compound	symmetry	system	theory	remark	E − E(P3 ordering) [meV atom⁻¹]
SnGeSi₂O₈	P321	P321 order with 100% unlike pairs	PBEsol+D3	doubtful: it includes the strain energy of another functional's geometry	0.140
ZrTiSi2O8	P321	P321 order with 0% unlike pairs	PBE	-	4.641
GeSi3O8	P321	P321 order with 12% unlike pairs	r2SCAN	-	-4.415